| compound | space group | case | functional | remark | result |
|---|---|---|---|---|---|
| Ti2InN | P63/mmc | H substituting for N, 1 in 8 | SG4 | - | substitution energy 3.78 eV |
| CaIrGaAl | #12 | - | PET-OMAD-S (machine-learned potential) | - | shear modulus (Hill average) 27.62 GPa; Young's modulus (Hill average) 71.48 GPa; Poisson's ratio (Hill average) 0.294; longitudinal speed of sound in a polycrystal 3.639 km/s; transverse speed of sound in a polycrystal 1.967 km/s; elastic Debye temperature 244.4 K |
| MnFe$_3$Co$_4$Ni$_8$ | #25 | - | MACE-MPA-0 (machine-learned potential) | - | energy of formation -0.06 eV/atom |
| Pd2Te3 | R-3m | - | PBEsol | - | density of states within about 0.2 eV of the Fermi level 0.387 states/eV per atom |
| TiTaCo2Al4 | Pmm2 | - | PBEsol | - | volume 13.9 Å³/atom |
| Y$_3$Sn$_2$Ge$_2$ | #63 | - | PBEsol | - | volume 23.7 Å³/atom |
| (001)-oriented Ni$_4$Au$_2$Sn$_7$ surface | #12 | thickness t = 8.2 Å | r2SCAN | - | density of states within about 0.2 eV of the Fermi level 0.576 states/eV per atom |
| Li$_3$CuCl$_4$ | #160 | - | MACE-MPA-0 (machine-learned potential) | - | lowest optical phonon at the zone centre (negative if imaginary) 37.20 cm⁻¹ |
| (100)-oriented Sc$_5$GeS$_5$ surface | #12 | thickness t = 11.0 Å | HISS | - | density of states within about 0.2 eV of the Fermi level 0.374 states/eV per atom |
| SrCuNiF$_6$ | #5 | neutral $\mathrm{F_{i}}$ defect, 27-atom supercell | r2SCAN+rVV10 | - | net spin moment of the cell 10 μB; largest spin moment on one atom 1.875 μB |
| Na4TlI5 | Immm | (001) surface, 11.5 Å film | PBEsol | - | theoretical band gap 2.78 eV |
| La$_2$IrAu$_3$Al$_4$ | #21 | - | r2SCAN | - | density of states within about 0.4 eV of the Fermi level 0.530 states/eV per atom |
| zeta-Ti$_4$N$_3$ | - | - | MACE-MPA-0 (machine-learned potential) | doubtful: the cell is unstable against strain in DFT | bulk modulus 219 GPa |
| HfTa3 | P4/mmm | - | HISS | - | theoretical band gap 0.00 eV |
| Y$_2$NbVO$_8$ | #119 | - | r2SCAN | - | volume 14.0 Å³/atom |
| TiS$_2$I$_2$ | - | 2D slab | r2SCAN+D3(BJ) | - | electron affinity 5.05 eV |